{"formula": "Mg4TeSe3", "sg": "P-43m", "xc": "r2SCAN", "volume [Å³ per atom]": 27.9}
{"formula": "rubidium selenide (Rb2Se3)", "sg": "Cmc2_1, no. 36", "xc": "RPBE", "hole mass (harmonic mean over directions) [m_e]": 1.457}
{"formula": "hafnium tin oxide (HfSnO4)", "sg": "P-4m2, no. 115", "xc": "PBEsol", "calculated band gap [eV]": 1.69}
{"formula": "lithium tungsten oxide (Li8WO6)", "sg": "R-3, no. 148", "case": "+1.5% isotropic strain within the (0001) plane", "xc": "PBEsol", "calculated band gap [eV]": 0.00}